DFT (PBEsol) run on Sr3MgIn2, (110) film, about 9 Å thick, with Cd for the outermost In finished: average nearest-neighbor distance = 3.402 Å, distance between the outermost atomic planes = 5.732 Å, substituent–host nearest-neighbor distance in the film = 3.321 Å
HSE06 hybrid DFT run on Mg2STe (R3m), (11-20) surface, 10.6 Å film finished: average nearest-neighbor distance = 2.494 Å, slab thickness between the outermost nuclei = 9.433 Å, minimum distance between any two atoms = 2.357 Å
r2SCAN meta-GGA run on YPt3As (I4mm), (100) surface, 4.0 Å slab finished: average nearest-neighbor distance = 2.509 Å, slab thickness between the outermost nuclei = 3.917 Å, minimum distance between any two atoms = 2.409 Å
DFT (PBEsol) run on MgCu3Zn2, (10-10) film, about 11 Å thick, with Ni for the outermost Cu finished: average nearest-neighbor distance = 2.449 Å, distance between the outermost atomic planes = 9.605 Å, substituent–host nearest-neighbor distance in the film = 2.313 Å
HSE06 hybrid DFT run on HgZn2Se3 (Cc), (010) surface, 12.3 Å slab finished: average nearest-neighbor distance = 2.464 Å, slab thickness between the outermost nuclei = 10.65 Å, minimum distance between any two atoms = 2.394 Å
HSE06 hybrid DFT run on ScInSe2 (R3m), (11-20) surface, 5.7 Å slab finished: average nearest-neighbor distance = 2.638 Å, slab thickness between the outermost nuclei = 4.447 Å, minimum distance between any two atoms = 2.529 Å
HSE06 hybrid DFT run on ScSeS (C2/m), (110) surface, 14.5 Å slab finished: average nearest-neighbor distance = 2.459 Å, slab thickness between the outermost nuclei = 13.40 Å, minimum distance between any two atoms = 2.351 Å
HSE06 hybrid DFT run on ZnSe (Pmmn), (010) surface, 6.1 Å film finished: average nearest-neighbor distance = 2.429 Å, slab thickness between the outermost nuclei = 4.137 Å, minimum distance between any two atoms = 2.405 Å